r2SCAN+rVV10 run on AgPS4 (P-1) finished: volume per atom = 25.5 Å3/atom
r2SCAN+rVV10 run on NpSe2Br2 (C2/m) finished: volume per atom = 30.7 Å3/atom
r2SCAN run on Pd6GaSn (P4/mmm) finished: volume per atom = 15.3 Å3/atom
r2SCAN+rVV10 run on Li2BaBr4 (I-42d) finished: volume per atom = 29.6 Å3/atom
r2SCAN run on La3Rh2Ge7 (Cmmm) finished: volume per atom = 21.1 Å3/atom
r2SCAN run on Ca3Ni6Ge2 (Im-3m) finished: volume per atom = 15.8 Å3/atom
r2SCAN run on SrPd4Si12 (Im-3) finished: volume per atom = 17.4 Å3/atom
r2SCAN run on VMn5Al4 (P4/mmm) finished: volume per atom = 14.0 Å3/atom